Task: estimate the r2SCAN on HSE06 geometries result for B substituting for Si adjacent to Mg substituting for Si in 4H-carborundum (4H polytype, charge +1, spin 1, on the quasi-cubic site of Si and the quasi-cubic site of Si, about C1 symmetry, nucleus: C with 3 Si at 1.85 to 1.87 Å and 1 Mg at 2.15 Å, with the most spin) (remark: in a test radical the isotropic part was over 25% off the all-electron value).
Answer: ¹³C Fermi contact term a 33.8 MHz and dipolar part of the ¹³C hyperfine interaction, (A∥ − A_iso)/2 21.6 MHz

Q: What does HSE06 give for substitutional Be in carbon (C) (Fd-3m) (charge 0, spin 1, about Cs symmetry, nucleus: C with 4 C at 1.50 to 1.55 Å, 1.5 Å from the atom with the most spin, mean of 2 alike, the lower in isotropic coupling's size of 2 such)?
A: The ¹³C Fermi contact term a is -4.18 MHz, the dipolar part of the ¹³C hyperfine interaction, (A∥ − A_iso)/2 is 1.73 MHz, the local spin population from Voronoi analysis is 0.015 electrons, the l = 0 projected spin population in the atom's PAW sphere is -0.001 electrons and the atomic p spin population ρ_p (PAW sphere) is 0.007 electrons.